formula & space group & case & theory & surface energy [J/m2] \\
\hline
Os$_4$AlSi$_3$ (osmium aluminum silicide) & P4/mmm, No. 123 & (0 0 1) slab & GGA-PBEsol & 2.46 \\